Simulation summary

According to DFT (r2SCAN), Ca₂Cu(PO₄)₂ in C2/m, No. 12 has an electron effective mass of 11.00 electron masses.